Calculated properties

r²SCAN predicts that hexagonal Fe1 Sn2 Zr6 (space group P6̄2m) has an E_f of -0.38 eV atom⁻¹.
Boltzmann equation in the hybrid HSE06 predicts that β-Si₃N₄ has a relative coherence contribution to the lattice thermal conductivity at room temperature (BTE, HSE06) of 0.10 %, a ratio of maximum to minimum directional lattice thermal conductivity at room temperature from the Boltzmann transport equation with HSE06 of 2.36, a lowest directional lattice thermal conductivity at room temperature from the Boltzmann transport equation with HSE06 of 137.90 W/m·K, an average phonon broadening relative to mode frequency at room temperature from the BTE with the HSE06 hybrid functional of 0.17 %, an average κL at room temperature (HSE06, BTE) of 200.31 W/m·K and an orientation-averaged phonon thermal conductivity at room temperature for a crystallite size of 20 nm, calculated with the HSE06 hybrid functional of 24.6 W/m·K. Experimentally, it has a thermal conductivity of 20 W/(m K) (ceramic, 298 K, hot-pressed 1900 °C, 4 wt% Y2O3 additive).
perturbation theory (r2SCAN) predicts that alpha-Bi₂Te₃ has an ε∞ (AMSET input) of 22.9.
r2SCAN+rVV10 predicts that monoclinic Cl4 Er1 Li1 (space group P2/c) has an E_f of -2.49 eV atom⁻¹.
r2SCAN+rVV10 gives rhombohedral Bi10 Te3 (space group R3̄m) a phonon MFP at 50% of cumulative κL at room temperature from the Boltzmann transport equation with r2SCAN of 17.2 nm and a four-phonon (4ph) share of scattering among the phonons responsible for heat transport at room temperature from the Peierls–Boltzmann equation in r2SCAN of 26.6 %.
r²SCAN predicts that tetragonal Nd1 Ni2 Sb2 (space group P4/nmm) has an E_f of -0.68 eV atom⁻¹.
r²SCAN predicts that the rhombohedral Ta5 W2 (101̄4) surface (space group R3̄m) has a surface formation energy of 3.14 J/m².
r²SCAN gives barite (BaSO₄) a shear modulus μ of 20 GPa and an elastic modulus of 54 GPa. In the lab, it shows a shear modulus of 22.3 GPa (barite) and a Young's modulus of 57.8 GPa (barite, polycrystal, natural massive barite).